DFT results

SCAN predicts that zinc-blende CdSe (+0.8% biaxial strain in the (110) plane) has an orientationally averaged effective hole mass (harmonic average) of 0.223 m0, a total energy per atom referenced to zero strain of 0.735 meV/atom and an avg. in-plane stress (+ = tension) of 0.623 GPa. In the lab, unstrained CdSe (P63mc) shows a hole mass of 0.6 m_e (density-of-states).
PBEsol gives MnAlSn (P4/nmm) (remark: doubtful) a spin polarization near the Fermi level of -21.41 %.